Crystal	Space group	System	Method	Remark	Result
Mo(110) (clean surface)	-	Si atom (bonded to N and 3 C) of intact adsorbed SiMe3(NEt2), coverage 0.89 per nm²	r2SCAN ΔSCF on r2SCAN+rVV10 geometries	its lab check passed, but had no case like this; the hole is probably overscreened in this small cell	core-level Si 2p3/2 binding energy (from the Fermi level, calibrated to one measured line) 101.37 eV
W substituting for Si at the (113) twin boundary in C54 TiSi2	-	one solute atom per 0.72 nm², with a the shortest axis and c the longest	r2SCAN	not checked against measurements	segregation energy from a substitutional site in bulk TiSi2 (negative if bound) (most stable site) -1.81 eV
O2 adsorbed on α-quartz SiO2(0001) with 9.7 geminal silanols per nm²	-	coverage 0.70 per nm², intact	ωB97M-V//r2SCAN+rVV10	the same calculation in r2SCAN+rVV10 missed its lab check	adsorption energy (negative if bound) -0.13 eV
aqueous-phase reaction of HF with Si(SiH₃)₂(OH)-SiH₃ (Si cluster model) that breaks the Si-Si bond	-	no further explicit waters, etchant at 1 mol/L, direct path with no adduct	PBE0-D3(BJ)/SMD//B3LYP-D4	this method missed its lab check	Gibbs energy of the reactant complex relative to the separated reactants (25 °C) 1.9 kJ/mol; Gibbs energy of the transition state relative to the separated reactants (Si-F forms, Si-Si breaks and H transfer, 25 °C) 162.9 kJ/mol; Gibbs energy of the product complex relative to the separated reactants (25 °C) -83.4 kJ/mol
CuAu-I ordered InGaAs2	P-4m2	vacancy of In next to interstitial H, an ordered alloy, in its lowest form at each charge	HSE06	not checked against measurements	relaxation volume (charge -1, Fermi level at the valence band top) -18.3 Å³; relaxation volume (charge -1, Fermi level at the conduction band bottom) -34.9 Å³; slope of the formation energy with tensile biaxial strain in the (001) plane (charge -1, Fermi level at the valence band top) 184 meV/%; slope of the formation energy with tensile strain under uniaxial stress along [100] of the tetragonal cell (charge -1, Fermi level at the valence band top, minimum over orientations) 58 meV/%; slope of the formation energy with tensile strain under uniaxial stress along [100] of the tetragonal cell (charge -1, Fermi level at the valence band top, maximum over orientations) 122 meV/%
ZnO (P63mc) with Nb on 2.78% of the Zn sites (1.2×10²¹ cm⁻³)	-	periodic array of neutral dopants, at the undoped r2SCAN lattice, site symmetry m, no spin-orbit coupling	TASK on r2SCAN geometries	not checked against measurements; another form is close in energy, and other methods may prefer it; one dopant per cell can't show mixed charge states	number of free electrons per dopant 1
gas-phase reaction MoO2Br2 + Si(OH)(CH3)(OSiH3)2 → MoO2(OSi(CH3)(OSiH3)2)Br + HBr	-	second reactant: a molecular model of a silanol beside a methyl; surface modeled: a low-k organosilicate	PW6B95-D3(BJ)//ωB97X-D3(BJ)	not checked against measurements	reaction enthalpy at 298 K -6.7 kJ/mol
gaseous SnCl4(NCMe)	-	name: (acetonitrile)tetrachlorotin	ωB97M-V//ωB97X-D3(BJ)	not checked against measurements	vertical ionization energy 10.95 eV; adiabatic ionization energy 9.78 eV; vertical electron affinity 0.70 eV; adiabatic electron affinity (the anion is in loosely held pieces) 2.60 eV; anion vertical detachment energy (the anion is in loosely held pieces) 4.14 eV